YZnSn [P63/mmc, No. 194]
functional: r2SCAN+rVV10
ωp,a: 2.52 eV
b-axis plasma energy ħω_p: 2.52 eV
ħω_p,c: 1.74 eV
maximum directional plasma frequency ωp,max: 2.52 eV

Sr2GeS4 [P21/m], (10-1) surface
functional: DFT (r2SCAN)
surface energy per unit area: 0.32 J/m2

Y12MgNi6 [Im-3, No. 204]
functional: DFT (r2SCAN)
ρ: 5.12 g/cm^3
formation energy ΔEcp relative to the most competing phases: 6 meV per atom
cohesive energy: 4.41 eV atom⁻¹
N(EF): 1.20 per eV per atom

rutile SnO2
functional: DFT (r2SCAN)
largest eigenvalue of κ_lat (r2SCAN, phonon BTE, T = 300 K): 59.92 W/m-K
relative increase in r²SCAN κ_lat at T = 300 K on removing phonon-isotope scattering: 5.7 %